- RuCuAl<sub>4</sub> (I422), +1% uniaxial deformation along [110]: optB88-vdW density of electronic states g(E) within roughly 0.2 eV on either side of the Fermi level 0.516 states/eV per atom, strain energy 0.762 meV atom⁻¹, longitudinal stress in uniaxial tension (+) or compression (−) 1.463 GPa
- HfPt5 (F-43m), at 10 GPa: PBEsol density of electronic states g(E) within roughly 0.2 eV on either side of the Fermi level 0.532 states/eV per atom
- Eu<sub>2</sub>HfZrO<sub>6</sub> (Fm-3m): PBE+U theoretical E<sub>g</sub> sampled on the k-grid (possibly larger than the full-zone gap, set to 0 when less than 0.1 eV) 2.13 eV
- rock-salt SnP, +4.5% uniaxial deformation along [001]: SCAN V/N 22 Å³/atom